We ran r2SCAN ΔSCF on r2SCAN+rVV10 geometries on a C atom (in C5CrO5; bonded to O and Cr; one of 5 alike) of the adsorbed product of the step Cr(CO)6 → Cr(CO)5* + CO on hydroxylated α-Al2O3(0001), with 15.3 bridging OH per nm² (coverage 0.73 per nm²) (remark: not checked against measurements; the product may have lower forms) and found that its C 1s CLS, initial-state component, relative to C bonded to O and Cr in Cr(CO)₆(g) is -1.26 eV.
When a C atom (in C5HF6O2; bonded to 3 F and C; one of 2 alike) of reacted hexafluoroacetylacetone (enol) (split into C5HF6O2 (on Cu) and H (on O)) on Cu₂O(111) (clean surface) (at a coverage of 0.81/nm²) is calculated with r2SCAN ΔSCF on r2SCAN+rVV10 geometries (remark: not checked against measurements; another termination may be more stable; the surface is metastable, as it has a lower form; includes a rearrangement of the slab; other products may be lower), the initial-state part of the C 1s shift (relative to C bonded to 3 F and C in gaseous Hhfac, a mean over 2 such atoms) is -0.02 eV.
When a C atom (bonded to 3 H and C; one of 9 alike) of intact adsorbed Ta(NtBu)(NEt2)3 on pristine iridium (111) substrate (at a coverage of 0.63/nm²) is calculated with r2SCAN ΔSCF on r2SCAN+rVV10 geometries (remark: not checked against measurements), the initial-state part of the C 1s shift (relative to C bonded to 3 H and C in gaseous Ta(NtBu)(NEt2)3, a mean over 9 such atoms, after adding the adsorbate-free surface's work function) is 2.00 eV.
We ran r2SCAN ΔSCF on Be on Si's site next to interstitial H in 4H-SiC in P63mc (4H polytype, charge -1, on the Si site with 4 C at 1.89 to 1.90 Å, atom: C with 1 H at 1.08 Å and 3 Si at 1.86 Å, 1.1 Å from the defect) (remark: such values missed their lab check) and found that its initial-state term of ΔE_B(C 1s) (defective minus perfect crystal, same site) is -0.41 eV and its final-state term of the C 1s CLS (referenced to the equivalent site in the defect-free bulk) is 0.18 eV.
When a C atom (in C2HCoO2; bonded to O and Co; one of 2 alike) of the adsorbed product of the step Si-H* + CoCp(CO)2 → Si-Co(CO)2* + CpH on Si(100)-(2×1), with one H on each dimer atom (coverage 0.85 per nm²) is calculated with r2SCAN ΔSCF on r2SCAN+rVV10 geometries (remark: not checked against measurements; the product may have lower forms), the initial-state part of the C 1s shift (relative to C bonded to O and Co in gaseous CoCp(CO)2) is -0.04 eV.
When a C atom (bonded to 3 H and N; one of 8 alike) of intact adsorbed Zr(NMe2)4 on clean NiSi(010) slab (Miller indices referred to the Pnma cell with b shortest) (at a coverage of 0.44/nm²) is calculated with r2SCAN ΔSCF on r2SCAN+rVV10 geometries (remark: not checked against measurements; the thin slab distorts; the surface is metastable, as it has a lower form; partly dissociated, with a bond stretched by over 18%), the initial-state part of the C 1s shift (relative to C bonded to 3 H and N in gaseous Zr(NMe2)4, a mean over 8 such atoms, after adding the adsorbate-free surface's work function) is 1.32 eV.
We ran PBEsol ΔSCF on HSE06 geometries on a C atom (bonded to 1 C at 1.56 Å and 3 Si at 1.91 to 1.94 Å; 1.7 Å from the defect's centre; 6.3 Å into the 4H-SiC from the interface at the Si face (0001) of 4H-SiC) at a Si vacancy (charge +1; spin moment 1 μB; 5.8 Å into the 4H-SiC from the interface at the Si face (0001) of 4H-SiC) in a stack of SiO2 on the polar faces of 4H-SiC (remark: atoms' shifts narrowly missed their lab check; one small model of the interface; atoms move off their sites) and found that its C 1s ΔBE (initial-state part, ref. mean BE inside 4H-SiC without the defect) is 1.05 eV and its C 1s binding energy shift due to final-state effects, relative to the average inside the 4H-SiC with the defect absent is -0.06 eV.
We ran r2SCAN ΔSCF on a defect pair of zirconium-site strontium and oxygen-site carbon (Sr_Zr–C_O) in m-zirconium(IV) oxide (charge -2, on the O site with 4 Zr at 2.15 to 2.27 Å, atom: C with 1 O at 1.55 Å, 3 Zr at 2.09 to 2.33 Å and 1 Sr at 2.54 Å, part of the defect) (remark: such values missed their lab check) and found that its initial-state term of ΔE_B(C 1s) (reference: interstitial C, defect charge +4) is -8.59 eV.